Simulation summary

Zr2Si in I4/mcm, Re substituting for Si, 25% Re
functional: HSE06
density of electronic states g(E) within roughly 0.4 eV on either side of the Fermi level: 0.605 states/eV per atom

Ta3VO10 in P1
functional: PBEsol
remark: doubtful
effective mass of electrons: 3.79 m_0